Computed values

At the DFT (LDA) level, InAgTe$_{2}$ (space group P-4m2) shows a ΔH$_{f}$ of -0.21 eV/atom. In experiments on InAgTe2 (I-42d), the formation enthalpy is -123 kJ/mol. According to DFT-PBEsol, Ni$_{2}$FeTe$_{3}$ (space group R-3c) has a bulk modulus B$_{0}$ of 112 GPa. According to SOGGA, Ru$_{2}$MoNb$_{3}$ (space group Cmmm) has a volume of 15.6 Å³/atom. According to hybrid DFT (HSE06), Ga$_{5}$P$_{4}$Sb (space group Imm2) has a volume of 21.9 Å³/atom.